We ran r2SCAN+rVV10 on LiInSiTe₄ (P222₁, #17) and found that its E_form is -0.45 eV atom⁻¹. We ran r2SCAN meta-GGA on Mn₄AlB₅ (Cmcm, #63) and found that its E_form is -0.38 eV atom⁻¹. We ran r2SCAN meta-GGA on AlIrO₃ (P6₃/mmc, #194) and found that its E_form is -1.96 eV atom⁻¹. We ran r2SCAN+rVV10 on Ba2ZrTiS6 (P21/c) and found that its E_form is -2.05 eV atom⁻¹. When TbY₃Au₂As₄ (P6₃/mmc, #194) is calculated with r2SCAN meta-GGA, the E_form is -1.36 eV atom⁻¹. We ran r2SCAN meta-GGA on V36Ga11BC12 (Pmm2) (no spin) and found that its E_form is -0.49 eV atom⁻¹. Experiment gives MgSe (phase not stated) a formation enthalpy of -272.9 kJ/mol. We ran r2SCAN meta-GGA on wurtzite magnesium selenide (P6₃mc, #186) and found that its E_form is -1.48 eV atom⁻¹. We ran r2SCAN+rVV10 on ZrGe₈Si₃Se₂₄ (P1, #1) and found that its E_form is -0.42 eV atom⁻¹. When Zr4Ge3Si5 (I-4m2) is calculated with r2SCAN meta-GGA, the E_form is -0.64 eV atom⁻¹. When NaNbSiO5 (P21/c) is calculated with r2SCAN meta-GGA, the E_form is -2.86 eV atom⁻¹. We ran r2SCAN+rVV10 on Ra₃SnO (Pm-3m, #221) and found that its E_form is -1.48 eV atom⁻¹. We ran r2SCAN meta-GGA on T′-Pr2CuO4 (I4/mmm) and found that its E_form is -2.78 eV atom⁻¹. We ran r2SCAN meta-GGA on ZnTaNbO₆ (P2₁2₁2, #18) and found that its E_form is -2.72 eV atom⁻¹. When MgAl₄O₂N₄H₂ (P-3m1, #164) is calculated with r2SCAN+rVV10, the E_form is -1.77 eV atom⁻¹. When KLa7Pt2Rh2Te6 (P-3m1) is calculated with r2SCAN+rVV10, the E_form is -1.50 eV atom⁻¹. We ran r2SCAN meta-GGA on BaPtO3 (P63cm) and found that its E_form is -1.74 eV atom⁻¹. When Nb14C6NTe7Se7 (P3) is calculated with r2SCAN+rVV10, the E_form is -0.80 eV atom⁻¹. We ran r2SCAN meta-GGA on Ba₄ZrSe₆ (R-3c, #167) and found that its E_form is -2.20 eV atom⁻¹. We ran r2SCAN meta-GGA on Ba₃Pd₈Hg (R3m, #160) and found that its E_form is -0.57 eV atom⁻¹. When In(SeH)Se (Cc, #9) is calculated with r2SCAN meta-GGA, the E_form is -0.42 eV atom⁻¹. When monoclinic lanthanum vanadate is calculated with HSE06 hybrid DFT, the E_form is -3.13 eV atom⁻¹. We ran r2SCAN+rVV10 on InMoO₂ (P2₁/m, #11) and found that its E_form is -1.53 eV atom⁻¹. When Zn₃Au₂O₆ (Cccm, #66) is calculated with r2SCAN meta-GGA, the E_form is -0.88 eV atom⁻¹. When Nb₂Co₂₁C₆ (Fm-3m, #225) is calculated with DFT (PBEsol), the E_form is -0.07 eV atom⁻¹. We ran r2SCAN+rVV10 on HfNb3S2 (P4mm) and found that its E_form is -0.94 eV atom⁻¹. We ran r2SCAN meta-GGA on ordered In₀.₅Ga₀.₅S (P2₁/m, #11) and found that its E_form is -0.72 eV atom⁻¹. When Fe₃Co₁₄Ni₆B₆ (R-3m, #166) is calculated with r2SCAN meta-GGA, the E_form is -0.15 eV atom⁻¹. When Rb2B10O14(OH)4·H2O (P-1) is calculated with r2SCAN meta-GGA, the E_form is -2.23 eV atom⁻¹. When Ba₅Sb₂O₂ (Cmmm, #65) is calculated with r2SCAN meta-GGA, the E_form is -1.97 eV atom⁻¹. When SrIrO4 (I41/a) is calculated with r2SCAN meta-GGA, the E_form is -1.47 eV atom⁻¹. When Ca₃Ag₈PtV₁₆O₄₈ (P4, #75) is calculated with r2SCANh, the E_form is -2.23 eV atom⁻¹. Measurements on TeO2 (P41212) find a formation enthalpy of -77.3 kcal/mol (298 K). We ran r2SCAN+rVV10 on tellurium dioxide (P3₂21, #154) and found that its E_form is -1.09 eV atom⁻¹.